Calculated properties

crystal; space group; theory; DD-r2SCANH minimum direct gap minus fundamental gap [eV]
trigonal Ga2O3; P-3m1; DD-r²SCANH with spin-orbit coupling; 0.31
monoclinic Zn2P2O7; C2/c; DD-r²SCANH with spin-orbit coupling; 0.00